Task: estimate the PBEsol+D3 result for LaP3O9 in #20 (remark: doubtful: it includes the strain energy of another functional's geometry).
Answer: formation energy -2.6 eV per atom

Task: estimate the PBEsol result for the niobium titanium oxide NbTi3O8 in #12.
Answer: formation energy -3.0 eV per atom

Task: estimate the r²SCAN+rVV10 result for SnGeCSi9 in Cm (remark: doubtful: it includes the strain energy of another functional's geometry).
Answer: formation energy 0.2 eV per atom

Task: estimate the r²SCAN+D3(BJ) result for the copper silver chloride CuAg3Cl4 in #215 (remark: doubtful: it includes the strain energy of another functional's geometry).
Answer: formation energy -0.6 eV per atom

Q: What does WC give for the indium copper oxide InCu3O2 in #166?
A: The formation energy is -0.4 eV per atom.

Q: What does PBE give for rhombohedral Sn2K2O3 in #166?
A: The formation energy is -1.4 eV per atom.

Q: What does PBE give for HfZr2N3 in Immm?
A: The formation energy is -1.8 eV per atom.

Q: What does rev-vdW-DF2 give for a sheet of NiP2SnSe6 in C2 (1 layer)?
A: The formation energy is -0.1 eV per atom.

Task: estimate the rSCAN result for the titanium niobium carbide TiNbC2 in #166 (remark: doubtful: it includes the strain energy of another functional's geometry).
Answer: formation energy -0.9 eV per atom

Q: What does PBE+D3(BJ) give for the indium gallium aluminum phosphide InGa2Al2P5 in #6 (remark: doubtful: it includes the strain energy of another functional's geometry)?
A: The formation energy is -0.4 eV per atom.

Task: estimate the MACE-MPA-0 (machine-learned potential) result for In3GaAlAs5 in R3m.
Answer: formation energy -0.3 eV per atom

Q: What does PET-OMat-S (machine-learned potential) give for a two-dimensional (2D) nanosheet of GeBi2Te4 in #166 (1 layer) (remark: doubtful: it includes the strain energy of another functional's geometry)?
A: The formation energy is -0.2 eV per atom.

Q: What does PBE give for Pd2CoCuIn8 in P422?
A: The formation energy is -0.2 eV per atom.

Q: What does PBEsol give for Sn3Si4Ge7 in #160 (remark: doubtful: it includes the strain energy of another functional's geometry)?
A: The formation energy is 0.1 eV per atom.

Q: What does PET-OMat-S (machine-learned potential) give for Mo2Co intermetallic in #140?
A: The formation energy is 0.0 eV per atom.

In the lab, SnSb2Te4 (R-3m) shows a formation enthalpy of -140.4 kJ/mol (298 K, EMF).
Task: estimate the LDA result for SnSb2Te4 in R-3m (remark: doubtful: it includes the strain energy of another functional's geometry).
Answer: formation energy -0.1 eV per atom

Q: What does PET-OMAD-S (machine-learned potential) give for the vanadium tantalum carbide VTaC2 in #123?
A: The formation energy is -0.6 eV per atom.

Q: What does PBE+D3(BJ) give for ZrTiS6 in Pm?
A: The formation energy is -1.3 eV per atom.

Q: What does r2SCAN give for Sn3Si in Fmm2?
A: The formation energy is 0.2 eV per atom.

Task: estimate the PBEsol result for MgZr2O5 in Cmcm.
Answer: formation energy -3.3 eV per atom

Task: estimate the vdW-DF-C09 result for Ca2ZnWO6 in P21/c.
Answer: formation energy -2.9 eV per atom

Q: What does PBE+D3(BJ) give for ordered W0.5Mo0.5S2 in #59?
A: The formation energy is -1.0 eV per atom.

Q: What does PBE give for the scandium aluminum oxide ScAlO3 in #161?
A: The formation energy is -3.2 eV per atom.

Q: What does r2SCAN give for the hafnium zirconium titanium oxide HfZrTi2O8 in #3 (remark: doubtful: it includes the strain energy of another functional's geometry)?
A: The formation energy is -3.6 eV per atom.